First-principles data

| Crystal | Symmetry | Functional | Result |
|---|---|---|---|
| Sn$_2$Pd$_3$Sc$_2$ | R3m | DFT (r2SCAN) | Bader partial charge averaged over Sc sites 1.63 e; Bader partial charge averaged over Pd sites -1.05 e; Bader partial charge averaged over Sn sites -0.04 e |
| MgAgNa$_2$F$_6$ | P2$_1$/c | DFT (r2SCAN) | Na-site V$_{zz}$ 0.99 ×10²¹ V/m²; asymmetry parameter of the electric field gradient at Na 0.59; size of the Na NMR quadrupolar coupling C$_Q$ 2.50 MHz; highest pure quadrupole resonance frequency of sodium 1.32 MHz; Ag-site V$_{zz}$ -19.2 ×10²¹ V/m²; asymmetry parameter of the electric field gradient at Ag 0.18 |
| GaMgLa$_2$ | P4/mmm | DFT (r2SCAN) | occupation n_5d per La atom 2.4; centroid of the occupied La 5d PDOS (E$_F$ = 0) -1.33 eV; occupation n_4f per La atom 0.1; centroid of the occupied La 4f PDOS (E$_F$ = 0) -0.73 eV; occupation n_4s per Ga atom 1.3; centroid of the occupied Ga 4s PDOS (E$_F$ = 0) -5.72 eV |
| BiGa2OF7 | Imm2 | DFT (r2SCAN) | ΔH$_f$ -2.6 eV per atom |
| Ga$_4$Ag$_3$PdSr$_2$ | P-4m2 | DFT (r2SCAN) | ε″ (interband, 3 eV) 3.8; ε″ (interband, 5 eV) 4.8 |
| NpPb$_2$Li$_2$O$_6$ | P-3 | r2SCAN+rVV10 | E$_{hull}$ 63 meV per atom; crystal binding energy relative to isolated atoms 5.04 eV per atom; ρ$_{calc}$ 7.28 g/cm^3; formation enthalpy with spin-orbit coupling -2.163 eV per atom |
| C$_{14}$H$_{15}$BrClN$_3$O$_3$ | P-1 | r2SCAN+rVV10 | occupation n_2p per C atom 2.5; occupied C 2p band centre relative to the VBM -5.91 eV; occupation n_1s per H atom 0.7; occupied H 1s band centre relative to the VBM -6.11 eV; occupation n_2p per O atom 4.6; occupied O 2p band centre relative to the VBM -4.72 eV |
| Bi$_3$Rh | Im-3 | r2SCAN+rVV10 | mean atomic volume 28 A^3/atom |
| Al$_3$W$_2$Y$_4$C$_3$ | C2/c | DFT (r2SCAN) | first-neighbor distance r(W–C) 2.09 Å; first-neighbor distance r(Y–C) 2.46 Å; shortest Al–Al distance 2.56 Å |
| MnTa | Pm-3m | DFT (r2SCAN) | ΔH$_f$ -0.1 eV per atom |
| SnMn$_3$C | Pm-3m | DFT (r2SCAN) | CIELAB lightness 75; a* value 1; yellowness (b*) 1; C*$_{ab}$ 2 |
| Pt$_6$Ca$_2$Si$_3$ | P-62m | DFT (r2SCAN) | spectral width of the indefinite-permittivity range 0.00 eV; mean imaginary part of the interband dielectric function from 800 to 2500 nm 33 |